Computed values

orthorhombic PdGe2O6 (space group Pnnm, orthorhombic) by hybrid DFT (HSE06) -> volume 9.6 Å³/atom
tetragonal ordered Mg0.5Cd0.25Zn0.25Se (space group I-42m, tetragonal) by r²SCAN+rVV10 -> volume 25.6 Å³/atom
triclinic As2O2S (space group P1, triclinic) by r²SCAN+rVV10 -> volume 20.8 Å³/atom
Mg3B5C (space group R32) by DFT (r2SCAN) -> volume 9.1 Å³/atom
monoclinic NaAl4W3Re4O27 (space group P21, monoclinic) by DFT (r2SCAN) -> volume 12.9 Å³/atom
tetragonal Zr2TiIr3BiSb2 (space group I-4m2, tetragonal) by DFT (r2SCAN) -> volume 20.9 Å³/atom
Y3C2 (space group R-3m) by DFT (r2SCAN) -> volume 21.5 Å³/atom
orthorhombic Cu3SbTe2Br2 (space group Pmma, orthorhombic) by HSE06+D3 -> volume 25.1 Å³/atom
hexagonal NaNb2CN2 (space group P63/mmc, hexagonal) by DFT (r2SCAN) -> volume 11.8 Å³/atom
rhombohedral Bi4Po3 (space group R-3m, rhombohedral) by optB86b-vdW -> volume 36.1 Å³/atom
rhombohedral Zr2Ta3C4O (space group R-3m, rhombohedral) by DFT (r2SCAN) -> volume 11.7 Å³/atom
trigonal GaAsHCl (space group P3m1, trigonal) by r²SCAN+rVV10 -> volume 21.3 Å³/atom
tetragonal K2ZnSnSe4 (space group P4/nbm, tetragonal) by DFT (r2SCAN) -> volume 27.5 Å³/atom
monoclinic Nb6C5H (space group C2/m, monoclinic) by DFT (r2SCAN) -> volume 11.2 Å³/atom
triclinic Sn2GeTa4O13 (space group P1, triclinic) by DFT-PBEsol -> volume 14.8 Å³/atom
rhombohedral Li2Si (space group R-3m, rhombohedral) by DFT (r2SCAN) -> volume 16.8 Å³/atom